PBE+D3(BJ) run on SiSSe, 2D sheet finished: formation energy = -0.43 eV per atom